DFT results

RPBE//rev-vdW-DF2 predicts that the reaction CH3OH* → CH3* + OH* on Ru(0001) precovered with 5.9 C2H5 per nm² (1.02 nm² cell) (remark: not checked against measurements) has a ΔEr (each adsorbed species calculated separately) of 0.47 eV.
r²SCAN+rVV10//rev-vdW-DF2 gives the reaction HfCpCl3* → Hf(cyclo[CCHCHCHCH])Cl3* + H* on Si-terminated HfSi(210) (axes b < c < a) (remark: this method puts whole depositions too far uphill; an adsorbate's ring lies on the surface, and has nearly left its metal) a ΔEr (each adsorbed species calculated separately) of 0.12 eV.
optB88-vdW//rev-vdW-DF2 gives the reaction Si2H6* → 2 SiH3* on Ir(111) precovered with 1.9 hfac per nm² (1.61 nm² cell, hfac: hexafluoroacetylacetonate) (remark: not checked against measurements; an adsorbed state may be short-lived; only a state on top of the layer, and a chemisorbed one may have been missed; it may split as it lands; a bond is so stretched that an adsorbate may be little more than its pieces) a ΔEr (each adsorbed species calculated separately) of -2.67 eV.
RPBE//r²SCAN+rVV10 predicts that the reaction OH* + tBuOH → OtBu* + H2O (surface group's replacement) on hydroxylated rutile SnO2(110), with 4.7 terminal OH and 4.7 bridging OH per nm² (1.29 nm² cell) (remark: not checked against measurements; sensitive to the slab's thickness) has an E(separated products) − E(separated reactants) of 0.79 eV.
ωB97M-V//r²SCAN+rVV10 predicts that the etch step (*GeH)(*Si)2Si(OH) + HBr(g) → (*Si)2SiBr(OH) + *GeH2 (HBr breaking the Si-Ge dimer bond) on Si0.5Ge0.5(100), with OH on each dimer's Si and H on its Ge, on alternate sides of the row (at a site where one Si atom starts bonded to O at 1.66, Si at 2.35, Si at 2.37, Ge at 2.47 Å, 1.22 nm² cell) (remark: not checked against measurements; one random arrangement of the alloy) has a ΔE_rxn (separated reactants → product) of -1.21 eV.
rev-vdW-DF2 gives the reaction Ti(CH3CH(CH3)O)(NH3)* → Ti(CH3CH(CH3)OH)(NH2)* on N/Ti-terminated TiN(100) (remark: this method puts whole depositions too far uphill) a ΔEr (each adsorbed species calculated separately) of 0.91 eV.
rev-vdW-DF2 gives the reaction NH3* + F* → NH2* + HF* on Pt(111) (remark: not checked against measurements) a ΔEr (each adsorbed species calculated separately) of 0.07 eV.
r²SCAN+rVV10//rev-vdW-DF2 gives the reaction Al(N(CH3)2)(dmap)* → Al(N(CH3)2)* + dmap* on Al-terminated Ni2Al3(10-11) (dmap: 1-dimethylamino-2-propoxide) (remark: this method puts whole depositions too far uphill) a ΔEr (each adsorbed species calculated separately) of 0.20 eV.